First-principles data

| Formula | Symmetry | System | Method | Remark | Result |
|---|---|---|---|---|---|
| monoclinic NbWTi2O8 | No. 8 | (001)-plane biaxial strain: +1%, cell clamped out of plane | WC | - | N(E) within ~0.4 eV of EF 0.222 states/eV per atom |
| hexagonal ZrNi6Si6 | No. 191 | -0.75% axial strain in the [0001] direction | DFT-r2SCAN | - | N(E) within ~0.4 eV of EF 0.522 states/eV per atom; strain-induced change in total energy 0.870 meV atom⁻¹; uniaxial stress σ (positive in tension) -3.235 GPa |
| MgCo6Ga6 | P6/mmm | - | DFT-PBE | - | N(E) within ~0.4 eV of EF 0.940 states/eV per atom; spin polarization around the Fermi energy -52.53 %; largest local spin magnetic moment μ_spin 0.606 μ_B |
| monoclinic trivanadium tetrasulfide (V3S4) | No. 12 | spin-unpolarized | DFT-PBEsol | - | N(E) within ~0.4 eV of EF 0.844 states/eV per atom |
| hexagonal Ti2TaAlC2 | No. 194 | (0001)-plane biaxial strain: -3.6% | DFT-PBEsol | - | N(E) within ~0.4 eV of EF 0.352 states/eV per atom; strain-induced change in total energy 44.13 meV atom⁻¹; average of the two in-plane principal stresses (tension taken as positive) -16.39 GPa |
| FeNbAs2Cl2 | P-6m2 | spins alternating (0001) planes | DFT-r2SCAN | - | N(E) within ~0.4 eV of EF 0.514 states/eV per atom; largest local spin magnetic moment μ_spin 2.202 μ_B |
| orthorhombic Nb3MoS8 | No. 25 | -1% axial strain in the [001] direction | rev-vdW-DF2 | doubtful | N(E) within ~0.4 eV of EF 0.577 states/eV per atom |
| trigonal MoRu3 | No. 156 | +3% axial strain in the [0001] direction | revPBE | - | N(E) within ~0.4 eV of EF 0.944 states/eV per atom |
| monoclinic HfTi3Si4 | No. 11 | - | DFT (LDA) | - | N(E) within ~0.4 eV of EF 0.398 states/eV per atom |
| trigonal Cu6TeSe5 | No. 156 | (0001)-plane biaxial strain: +2%, cell clamped out of plane | DFT (LDA) | doubtful: the k-mesh, or the interpolation on it, may be too coarse | N(E) within ~0.4 eV of EF 0.378 states/eV per atom |
| orthorhombic SbBr4 | No. 65 | - | PBE+D2 | doubtful | N(E) within ~0.4 eV of EF 0.242 states/eV per atom |
| monoclinic Ta3Co8Al | No. 12 | - | SCAN | - | N(E) within ~0.4 eV of EF 0.554 states/eV per atom |
| trigonal Zn6As3BrCl2 | No. 157 | using the Zn6P3BrCl2 cell parameters | rVV10 | - | N(E) within ~0.4 eV of EF 0.116 states/eV per atom |
| trigonal WRe3Se2Te6 | No. 156 | - | DFT (LDA) | - | N(E) within ~0.4 eV of EF 0.671 states/eV per atom |
| hexagonal Ag9InSn2 | No. 187 | (11-20)-plane biaxial strain: -2.4% | DFT-PBE | - | N(E) within ~0.4 eV of EF 0.322 states/eV per atom; strain-induced change in total energy 2.030 meV atom⁻¹; average of the two in-plane principal stresses (tension taken as positive) -1.298 GPa |
| HfZr6TiN8 | P2/m | +3% uniaxial strain along [010] | AM05 | - | N(E) within ~0.4 eV of EF 0.347 states/eV per atom |